{"formula": "CuS2C2O6F6", "sg": "P-1", "case": "sheet, layer number N = 1", "xc": "rVV10", "remark": "doubtful", "CBM effective mass [m0]": 2.71}
{"formula": "Sn2Hg3RbCsS8", "sg": "P1", "xc": "LDA", "CBM effective mass [m0]": 0.29}